Calculated properties

We ran MACE-MPA-0 (machine-learned potential) on PtPd2W [No. 139] (under biaxial strain of +4.5% in the (001) plane, other dimensions fixed) and found that its E_strained − E_unstrained is 89.63 meV per atom and its half-trace of the in-plane stress tensor (compression negative) is 18.48 GPa.
We ran rigid-ion Morse (force field) on ordered Ge0.5Si0.5O2 [No. 43] (+1.5% strain applied along the [001] axis) and found that its E_strained − E_unstrained is 0.809 meV per atom and its uniaxial stress (tension positive) is 1.143 GPa.
When CaNi2As2 [P4/nmm] (-1.5% biaxial strain in the (001) plane) is calculated with DFT-PBEsol, the E_strained − E_unstrained is 3.694 meV per atom and the half-trace of the in-plane stress tensor (compression negative) is -2.273 GPa.
We ran DFT-r2SCAN on Zn6AgCuMg [No. 8] ((010) biaxial strain, ε = +1.5%) (remark: doubtful) and found that its E_strained − E_unstrained is 2.640 meV per atom.
When Ba2Si3O8 [P21] (+1.5% biaxial strain in the (001) plane, other dimensions held) is calculated with PBEsol+D3(BJ), the E_strained − E_unstrained is 3.196 meV per atom and the half-trace of the in-plane stress tensor (compression negative) is 2.217 GPa.
When Hf5Bi4 [I4/m] (+0.8% biaxial strain in the (001) plane) is calculated with MACE-MPA-0 (machine-learned potential), the E_strained − E_unstrained is 0.947 meV per atom and the half-trace of the in-plane stress tensor (compression negative) is 0.727 GPa.
When epsilon-SnCu3 [No. 59] (+2.4% strain applied along the [010] axis) is calculated with PET-OMAD-S (machine-learned potential), the E_strained − E_unstrained is 2.423 meV per atom and the uniaxial stress (tension positive) is 2.090 GPa.
When tantalum digermanide [No. 62] (+0.5% strain applied along the [100] axis) is calculated with PET-OMAD-S (machine-learned potential), the E_strained − E_unstrained is 0.255 meV per atom and the uniaxial stress (tension positive) is 0.981 GPa.
When AlIn3NAs3 [No. 156] ((0001) biaxial strain, ε = +2.4%) is calculated with r2SCAN+SOC, the E_strained − E_unstrained is 11.37 meV per atom and the half-trace of the in-plane stress tensor (compression negative) is 3.067 GPa.
When CuPt4Ni3 [No. 123] (+3% strain applied along the [001] axis) is calculated with EAM (force field), the E_strained − E_unstrained is 2.643 meV per atom and the uniaxial stress (tension positive) is 2.353 GPa.
We ran HSE12 on Ni7FeB4 [No. 35] (shear strain of +4.5% between the [001] and [010] directions) (remark: doubtful) and found that its E_strained − E_unstrained is 5.992 meV per atom and its shear stress component is 4.805 GPa.
When SnGe5SeTe5 [No. 8] (-1.5% strain applied along the [001] axis) is calculated with PET-OMat-S (machine-learned potential), the E_strained − E_unstrained is 0.889 meV per atom and the uniaxial stress (tension positive) is -0.635 GPa.
When C8H9NSe [P-1] (+0.75% biaxial strain in the (001) plane) is calculated with rVV10, the E_strained − E_unstrained is 0.018 meV per atom and the half-trace of the in-plane stress tensor (compression negative) is 0.048 GPa.
When Hg7O3Cl2 [No. 57] ((001) biaxial strain, ε = -2%) is calculated with DFT-PBEsol, the E_strained − E_unstrained is 3.276 meV per atom and the half-trace of the in-plane stress tensor (compression negative) is -1.130 GPa.
When Pd3Rh2 [No. 166] (-0.8% strain applied along the [1-100] axis) is calculated with PET-OMat-S (machine-learned potential), the E_strained − E_unstrained is 0.611 meV per atom and the uniaxial stress (tension positive) is -1.668 GPa.
When TaAsP [No. 13] (+0.8% strain applied along the [010] axis) is calculated with DFT-PBEsol, the E_strained − E_unstrained is 0.639 meV per atom and the uniaxial stress (tension positive) is 1.777 GPa.
When VTi2Te4 [No. 2] ((001) biaxial strain, ε = +2.4%) is calculated with CHGNet 0.3.0 (machine-learned potential), the E_strained − E_unstrained is 2.848 meV per atom and the half-trace of the in-plane stress tensor (compression negative) is 0.760 GPa.
When CoTa2 [No. 140] (+3% strain applied along the [110] axis) is calculated with DFT-PBEsol, the E_strained − E_unstrained is 8.085 meV per atom and the uniaxial stress (tension positive) is 5.620 GPa.
When BaCF [No. 12] (shear strain of +1.5% between the [100] and [010] directions) is calculated with DFT-r2SCAN, the E_strained − E_unstrained is 0.326 meV per atom and the shear stress component is 0.323 GPa.
We ran EAM (force field) on PdCo5Fe [No. 160] (-1.6% strain applied along the [11-20] axis) and found that its E_strained − E_unstrained is 1.456 meV per atom and its uniaxial stress (tension positive) is -2.567 GPa.
We ran MACE-MPA-0 (machine-learned potential) on AlPt2 [No. 51] (under biaxial strain of -3% in the (100) plane, other dimensions fixed) and found that its E_strained − E_unstrained is 46.68 meV per atom and its half-trace of the in-plane stress tensor (compression negative) is -18.30 GPa.
When CdPb3SSe3 [No. 99] ((001) biaxial strain, ε = +1%) is calculated with vdW-DF2, the E_strained − E_unstrained is 1.699 meV per atom and the half-trace of the in-plane stress tensor (compression negative) is 0.918 GPa.
We ran MACE-MPA-0 (machine-learned potential) on Cu3Ni4 [No. 139] ((001) biaxial strain, ε = +0.75%) and found that its E_strained − E_unstrained is 0.740 meV per atom and its half-trace of the in-plane stress tensor (compression negative) is 1.351 GPa.
When beta-diarsenic tritelluride ((0001) biaxial strain, ε = +1.5%) is calculated with rev-vdW-DF2, the E_strained − E_unstrained is 2.955 meV per atom and the half-trace of the in-plane stress tensor (compression negative) is 1.112 GPa.
When D023 Pd3Mn (under biaxial strain of -4.5% in the (001) plane, other dimensions fixed) is calculated with SevenNet-0 (machine-learned potential), the E_strained − E_unstrained is 43.10 meV per atom and the half-trace of the in-plane stress tensor (compression negative) is -12.10 GPa.
We ran PET-OMAD-S+D3(BJ) (machine-learned potential) on WSc6O12 [No. 148] (under biaxial strain of +2.4% in the (0001) plane, other dimensions fixed) and found that its E_strained − E_unstrained is 15.08 meV per atom and its half-trace of the in-plane stress tensor (compression negative) is 8.585 GPa.
When orthorhombic calcium zirconium trioxide ((010) biaxial strain, ε = +2.4%) is calculated with DFT-PBEsol, the E_strained − E_unstrained is 15.06 meV per atom and the half-trace of the in-plane stress tensor (compression negative) is 7.749 GPa.
When BaCu2O2 [I41/amd] (+3% biaxial strain in the (110) plane) is calculated with DFT (LDA), the E_strained − E_unstrained is 10.63 meV per atom and the half-trace of the in-plane stress tensor (compression negative) is 3.605 GPa.
When PtNi3Pd8 [No. 1] (+0.8% strain applied along the [100] axis) is calculated with PET-OMat-S (machine-learned potential), the E_strained − E_unstrained is 0.175 meV per atom and the uniaxial stress (tension positive) is 0.457 GPa.
We ran OFR2 on Rh3CaGe2 [No. 191] (-3% strain applied along the [0001] axis) (remark: doubtful) and found that its E_strained − E_unstrained is 13.27 meV per atom.
We ran PET-OMAD-S (machine-learned potential) on Cu3SbSe4 [I-42m] (-2.25% biaxial strain in the (110) plane) and found that its E_strained − E_unstrained is 6.342 meV per atom and its half-trace of the in-plane stress tensor (compression negative) is -2.008 GPa.
When CuGeSiP3 [No. 8] ((100) biaxial strain, ε = -1.5%) is calculated with PET-OMat-S (machine-learned potential), the E_strained − E_unstrained is 4.785 meV per atom and the half-trace of the in-plane stress tensor (compression negative) is -2.696 GPa.